DFT results

compound  functional  remark  energy of reaction with all species adsorbed separately [eV]
elementary step CH2OH* + * → CHOH* + H* on Ru(10-15)  optB88-vdW//rev-vdW-DF2  not checked against measurements  -0.10